DFT results

dissociation of CO from adsorbed Rh(acac)(CO)<sub>2</sub>, leaving Rh(acac)(CO)* and CO*, on Rh(211) with 5.6 Al per nm² precovered, 1.78 nm² cell, acac: acetylacetonate; harmonic transition-state theory on optB88-vdW//rev-vdW-DF2 (remark: the same calculation in rev-vdW-DF2 missed its lab check on clean surfaces' barriers; it may split as it lands; may be too fast, as any rise to the separated fragments isn't counted); log10 of the forward rate constant in s⁻¹ at 200 °C: 10.2; log10 of the forward rate constant in s⁻¹ at 300 °C: 10.7; log10 of the forward rate constant in s⁻¹ at 400 °C: 11.0
the reaction SiH* → H* + Si* on Ir(100); harmonic transition-state theory on r²SCAN+rVV10//rev-vdW-DF2 (remark: the same calculation in rev-vdW-DF2 missed its lab check on barriers); log10 of the forward rate constant in s⁻¹ at 200 °C: 4.3; log10 of the forward rate constant in s⁻¹ at 300 °C: 5.9; log10 of the forward rate constant in s⁻¹ at 400 °C: 7.0; log10 of the reverse rate coefficient in s⁻¹ per surface site at 300 °C, for unit coverages of the reacting species: 4.3
Ni(TMEDA)Cl₂* + AlCl₃* → Ni(TMEDA)Cl* + AlCl₄* on Al-terminated Ni₂Al₃(10-11), tmeda: tetramethylethylenediamine; harmonic transition-state theory on r²SCAN+rVV10//rev-vdW-DF2 (remark: the same calculation in rev-vdW-DF2 missed its lab check on barriers; the path may rise further; a much lower path may exist; only an estimate, as no saddle converged); log10(k<sub>f</sub>/s⁻¹) at 200 °C, per site at unit coverages: -5.1; log10(k<sub>f</sub>/s⁻¹) at 300 °C, per site at unit coverages: -2.2; log10(k<sub>f</sub>/s⁻¹) at 400 °C, per site at unit coverages: -0.1; log10 of the reverse rate coefficient in s⁻¹ per surface site at 300 °C, for unit coverages of the reacting species: -0.9
the reaction Pt(CH3)3(Cp)* → Pt(CH3)3* + (Cp)* on Si-terminated PtSi(011) (axes b < a < c) precovered with 3.8 CH3 per nm², 1.58 nm² cell; harmonic transition-state theory on rev-vdW-DF2 (remark: this method missed its lab check on clean surfaces' barriers; the barrier may be too high, as the path starts above the reactants' lowest state; the saddle has no imaginary mode on a rigid slab; may be too fast, as any rise to the separated fragments isn't counted; further bonds break past the saddle); log10 of the forward rate constant in s⁻¹ at 200 °C: 1.0; log10 of the forward rate constant in s⁻¹ at 300 °C: 3.1; log10 of the forward rate constant in s⁻¹ at 400 °C: 4.6; log10(reaction probability per collision from the gas) at 300 °C, site blocking by the layer ignored: -3.3
elementary step CH<sub>2</sub>C(C)C(C)CH<sub>2</sub>* → 2CH<sub>2</sub>CC* on RuAl(110) (Al/Ru-terminated); harmonic transition-state theory on rev-vdW-DF2 (remark: this method missed its lab check on barriers); log10 of the forward rate constant in s⁻¹ at 200 °C: 3.6; log10 of the forward rate constant in s⁻¹ at 300 °C: 5.5; log10 of the forward rate constant in s⁻¹ at 400 °C: 6.8; log10 of the reverse rate coefficient in s⁻¹ per surface site at 300 °C, for unit coverages of the reacting species: 8.2
*SiFCH₃ → *SiCH₃ + *F over Pt(111); harmonic transition-state theory on rev-vdW-DF2 (remark: this method missed its lab check on barriers); log10 of the forward rate constant in s⁻¹ at 200 °C: -3.0; log10 of the forward rate constant in s⁻¹ at 300 °C: 0.0; log10 of the forward rate constant in s⁻¹ at 400 °C: 2.0; log10 of the reverse rate coefficient in s⁻¹ per surface site at 300 °C, for unit coverages of the reacting species: 13.1
elementary step Ru(acac)2(CO)<sub>2</sub>(ads) → Ru(CH<sub>3</sub>C(O)CHC(CH<sub>2</sub>)O)(acac)(CO)<sub>2</sub>(ads) + H(ads) on NH-precovered Ru(0001) (3.8 NH/nm²), 1.59 nm² cell, acac: acetylacetonate; harmonic transition-state theory on r²SCAN+rVV10//rev-vdW-DF2 (remark: the same calculation in rev-vdW-DF2 missed its lab check on clean surfaces' barriers; may be too fast, as any rise to the separated fragments isn't counted); log10 of the forward rate constant in s⁻¹ at 200 °C: 13.0; log10 of the forward rate constant in s⁻¹ at 300 °C: 13.1; log10 of the forward rate constant in s⁻¹ at 400 °C: 13.1
the reaction AlH3(N(CH3)3)* → AlH3* + N(CH3)3* on Al-terminated Al3Ta(110) precovered with 15.1 F per nm², 1.4 nm² cell; harmonic transition-state theory on RPBE//rev-vdW-DF2 (remark: the surface itself rearranges; the layer rearranges into a lower form than its reference; an adsorbed state may be short-lived; the layer has a lower arrangement that the search missed; counts from the reactant's rearranged layer; the top may be too high, as its layer is in a higher form than the reactant's; the search may have missed a lower arrangement of the layer; may include a further rebuilding of the surface; only an estimate, as no saddle converged; may be too fast, as any rise to the separated fragments isn't counted); log10 of the forward rate constant in s⁻¹ at 200 °C: 11.6; log10 of the forward rate constant in s⁻¹ at 300 °C: 12.1; log10 of the forward rate constant in s⁻¹ at 400 °C: 12.4
decomposition of WOF<sub>4</sub>* to WF<sub>4</sub>* + O* over silicon-terminated tetragonal WSi<sub>2</sub>(112) with preadsorbed chlorine (6.4 atoms/nm²), 1.24 nm² surface supercell; harmonic transition-state theory on r²SCAN+rVV10//rev-vdW-DF2 (remark: the same calculation in rev-vdW-DF2 missed its lab check on clean surfaces' barriers; the surface itself rearranges; the layer has a lower arrangement that the search missed; the saddle has no imaginary mode on a rigid slab; may include a further rebuilding of the surface; may be too fast, as any rise to the separated fragments isn't counted); log10 of the forward rate constant in s⁻¹ at 200 °C: -7.9; log10 of the forward rate constant in s⁻¹ at 300 °C: -4.5; log10 of the forward rate constant in s⁻¹ at 400 °C: -2.2
decomposition of SiH<sub>3</sub>N(CH<sub>3</sub>)<sub>2</sub>* to SiH<sub>2</sub>N(CH<sub>3</sub>)<sub>2</sub>* + H* over silicon-terminated tetragonal MoSi<sub>2</sub>(112) with preadsorbed fluorine (14.5 atoms/nm²), 1.24 nm² surface supercell; harmonic transition-state theory on r²SCAN+rVV10//rev-vdW-DF2 (remark: the same calculation in rev-vdW-DF2 missed its lab check on clean surfaces' barriers; the surface itself rearranges; the layer has a lower arrangement that the search missed; the barrier may be too high, as the path starts above the reactants' lowest state; the layer rearranges into a higher form than its reference, and a lower one may exist; may include a further rebuilding of the surface; may be too fast, as any rise to the separated fragments isn't counted); log10 of the forward rate constant in s⁻¹ at 200 °C: 1.5; log10 of the forward rate constant in s⁻¹ at 300 °C: 3.6; log10 of the forward rate constant in s⁻¹ at 400 °C: 5.1
Ni(iPr-amd)2* → Ni(CH<sub>3</sub>CH(CH<sub>3</sub>)NC(CH<sub>3</sub>)NC(CH<sub>3</sub>)CH<sub>3</sub>)(iPr-amd)* + H* on Al/Ni-terminated NiAl(110) precovered with 4.9 C<sub>2</sub>H<sub>5</sub> per nm², 1.64 nm² cell, iPr-amd: N,N'-diisopropylacetamidinate; harmonic transition-state theory on r²SCAN+rVV10//rev-vdW-DF2 (remark: the same calculation in rev-vdW-DF2 missed its lab check on clean surfaces' barriers; the barrier may be too high, as the path starts above the reactants' lowest state; may be too fast, as any rise to the separated fragments isn't counted); log10 of the forward rate constant in s⁻¹ at 200 °C: -3.3; log10 of the forward rate constant in s⁻¹ at 300 °C: -0.6; log10 of the forward rate constant in s⁻¹ at 400 °C: 1.3; log10(reaction probability per collision from the gas) at 300 °C, site blocking by the layer ignored: -11.5
the reaction MoCp2Cl2* → Mo(cyclo[CCHCHCHCH])CpCl2* + H* on Mo(110) precovered with 3.4 C2H5 per nm², 1.75 nm² cell; harmonic transition-state theory on optB88-vdW//rev-vdW-DF2 (remark: the same calculation in rev-vdW-DF2 missed its lab check on clean surfaces' barriers; an adsorbed state may be short-lived; it may split as it lands; may be too fast, as any rise to the separated fragments isn't counted; further bonds break past the saddle); log10 of the forward rate constant in s⁻¹ at 200 °C: 13.0; log10 of the forward rate constant in s⁻¹ at 300 °C: 13.1; log10 of the forward rate constant in s⁻¹ at 400 °C: 13.1
reaction Ti(N(CH3)2)2Cl2* → Ti(CH3NCH2)(N(CH3)2)Cl2* + H* on Si-terminated C54-TiSi2(111) precovered with 3.7 N(CH3)2 per nm², 1.36 nm² surface supercell; harmonic transition-state theory on optB88-vdW//rev-vdW-DF2 (remark: the same calculation in rev-vdW-DF2 missed its lab check on clean surfaces' barriers; may be too fast, as any rise to the separated fragments isn't counted); log10 of the forward rate constant in s⁻¹ at 200 °C: -2.9; log10 of the forward rate constant in s⁻¹ at 300 °C: -0.3; log10 of the forward rate constant in s⁻¹ at 400 °C: 1.6; log10(reaction probability per collision from the gas) at 300 °C, site blocking by the layer ignored: -12.2
the reaction Ni(tmeda)Cl2* → Ni(CH3N(CH2)CH2CH2N(CH3)CH3)Cl2* + H* on Ni/Si-terminated NiSi(111) precovered with 5.2 Cl per nm², 1.54 nm² cell, tmeda: tetramethylethylenediamine; harmonic transition-state theory on RPBE//rev-vdW-DF2 (remark: the layer rearranges into a higher form than its reference, and a lower one may exist; the search may have missed a lower arrangement of the layer; may be too fast, as any rise to the separated fragments isn't counted; may be bound too weakly, as this method favours another spin; the reactant is unbound in this method, so this means little); log10 of the forward rate constant in s⁻¹ at 200 °C: -11.3; log10 of the forward rate constant in s⁻¹ at 300 °C: -7.2; log10 of the forward rate constant in s⁻¹ at 400 °C: -4.3
reaction Cu(hfac)* + H* → Cu* + Hhfac* on Al/Cu-terminated θ-CuAl2(101), Hhfac: hexafluoroacetylacetone (enol), hfac: hexafluoroacetylacetonate; harmonic transition-state theory on r²SCAN+rVV10//rev-vdW-DF2 (remark: the same calculation in rev-vdW-DF2 missed its lab check on barriers; the saddle is only one stage's, and another may be higher; a lower path, on which other bonds change too, may exist; the barrier may be far too high, as the path may not begin at the reactant's lowest pose; DFT didn't follow the whole path); log10(k<sub>f</sub>/s⁻¹) at 200 °C, per site at unit coverages: -12.5; log10(k<sub>f</sub>/s⁻¹) at 300 °C, per site at unit coverages: -8.0; log10(k<sub>f</sub>/s⁻¹) at 400 °C, per site at unit coverages: -4.9; log10 of the reverse rate coefficient in s⁻¹ per surface site at 300 °C, for unit coverages of the reacting species: -2.3
the reaction Al(CH3CH(CH2)CH3)3Cl* → Al(CH3CH(CH2)CH3)3* + Cl* on Al/Cu-terminated η2-CuAl(001) (axes b < c < a); harmonic transition-state theory on r²SCAN+rVV10//rev-vdW-DF2 (remark: the same calculation in rev-vdW-DF2 missed its lab check on barriers); log10 of the forward rate constant in s⁻¹ at 200 °C: 5.3; log10 of the forward rate constant in s⁻¹ at 300 °C: 6.7; log10 of the forward rate constant in s⁻¹ at 400 °C: 7.6